Formula & Space group & Theory & Theoretical smallest direct gap [eV] \\
\hline
hexagonal Ba$_{4}$Nb$_{2}$O$_{9}$ & P6$_{3}$/m & r2SCAN meta-GGA & 4.12 \\